Simulation summary

At the AM05 level, a (100) film of YInGaN3 (about 11 Å thick (on the ordered crystal's own axes), with P for the outermost N) (remark: doubtful: the gap is so narrow that the bands may be crossed or inverted) shows a calculated E_gap of 0.10 eV.